DFT results

Compound	Case	Functional	Remark	Hirshfeld moment on W [Bohr magnetons]	Total spin magnetic moment [Bohr magnetons]
single W atom on freestanding 1T-HfSe$_{2}$ monolayer with one Se vacancy in the top Se layer	saddle-point geometry for through-sheet diffusion	r2SCAN+rVV10	the spin state depends on the k-mesh	0.25	2